Computed values

orthorhombic Ni-Al compound Ni₅Al₃ (Cmmm, #65), aluminum vacancy (V_Al), 4-fold m2m site, setting with a < b by PBEsol + dilute-defect thermodynamics with r2SCAN vibrations (remark: the same calculation in r2SCAN missed its lab check on diffusion in compounds) → lg c_d at thermal equilibrium, 400 °C, stoichiometric material, c_d per lattice site -15.4, log₁₀ of the thermal-equilibrium defect concentration per lattice site at 400 °C for an 0.2 at.% Al excess -16.2, log₁₀ of the thermal-equilibrium defect concentration per lattice site at 400 °C for an 0.2 at.% Ni excess -14.6